Compound; Space group; Theory; Density of states within about 0.2 eV of the Fermi energy [states/eV per atom]
Ge2NiPt; #31; r2SCAN; 0.291